Simulation summary

Q: What does r²SCAN give for MgBeGe2P4 (space group I-4) (-3.6% biaxial strain in the (001) plane)?
A: The lowest zone-centre optic mode frequency (negative when imaginary) is 117.2 cm-1, the ε∞ (isotropic average) is 9.368 and the mean long-wavelength refractive index is 3.061.

Task: estimate the rVV10 result for TiSnTaSe6 (space group P3m1).
Answer: lowest zone-centre optic mode frequency (negative when imaginary) 19.22 cm-1

Q: What does r²SCAN give for Mg₂CdN₂ (space group I4/mmm)?
A: The lowest zone-centre optic mode frequency (negative when imaginary) is 117.3 cm-1.

Q: What does r²SCAN give for Ca₂MgPAs (space group Cmc2₁)?
A: The lowest zone-centre optic mode frequency (negative when imaginary) is 100.0 cm-1, the ε∞ (isotropic average) is 7.419 and the mean long-wavelength refractive index is 2.724.

Q: What does HISS+SOC give for chalcopyrite magnesium germanium diphosphide (+1% biaxial strain parallel to (100))?
A: The lowest zone-centre optic mode frequency (negative when imaginary) is 123.6 cm-1.

Task: estimate the LDA result for germanium diarsenide (space group Pa3̄).
Answer: lowest zone-centre optic mode frequency (negative when imaginary) 54.69 cm-1

Task: estimate the PET-OMat-S+D3(BJ) (machine-learned potential) result for AuAlS2 (space group R-3m).
Answer: lowest zone-centre optic mode frequency (negative when imaginary) 73.49 cm-1, orientation-averaged phonon thermal conductivity at 300 K 11.58 W/m-K, 300 K lattice thermal conductivity (LTC) transverse to the c axis 9.951 W/m-K, κph ∥ c at 300 K 14.84 W/m-K and Tr(κL)/3 at 300 K with zero isotopic mass variance 11.62 W/m-K

Task: estimate the GGA-PBEsol result for C38-type manganese aluminum germanide (+2% biaxial strain parallel to (110)).
Answer: lowest zone-centre optic mode frequency (negative when imaginary) 119.9 cm-1

Q: What does LDA give for LiHfNO (space group P6̄m2)?
A: The lowest zone-centre optic mode frequency (negative when imaginary) is 253.7 cm-1.

Q: What does PET-OMat-S+D3(BJ) (machine-learned potential) give for Mg₂HgZn₅S₈ (space group P3m1)?
A: The lowest zone-centre optic mode frequency (negative when imaginary) is 19.73 cm-1.

Task: estimate the HSE result for AuCd-type NbPt.
Answer: lowest zone-centre optic mode frequency (negative when imaginary) 79.35 cm-1

Q: What does GGA-PBEsol give for Zn3Sn2S3Se2 (space group R3m) (at 2 GPa) (remark: doubtful: differences from other cells or methods may come from unequal k-meshes, smearings or other settings)?
A: The lowest zone-centre optic mode frequency (negative when imaginary) is 23.61 cm-1.

Q: What does LDA+U give for K₂TiTeO₆ (space group Fm3̄m)?
A: The lowest zone-centre optic mode frequency (negative when imaginary) is 141.9 cm-1, the ε∞ (isotropic average) is 5.098, the mean long-wavelength refractive index is 2.258 and the birefringence n∥ − n⊥ relative to the optic axis is 0.000.

Q: What does PET-MAD-S 1.6 (machine-learned potential) give for SrAgZnAl₂ (space group Imm2)?
A: The lowest zone-centre optic mode frequency (negative when imaginary) is 84.50 cm-1.

Q: What does HSE give for MnMoN₂ (space group P6₃/mmc) (remark: not the ground state)?
A: The lowest zone-centre optic mode frequency (negative when imaginary) is 92.66 cm-1.

Q: What does GGA-PBEsol give for Mg₃Y₂Sc (space group P4/mmm)?
A: The lowest zone-centre optic mode frequency (negative when imaginary) is 93.26 cm-1, the basal-plane ρe-ph at 300 K is 48.05 micro-ohm cm, the e-ph resistivity at 300 K (I ∥ c) is 53.49 micro-ohm cm, the EPC constant λ is 0.448 and the electron mean free path (EMFP) at 300 K is 2.733 nm.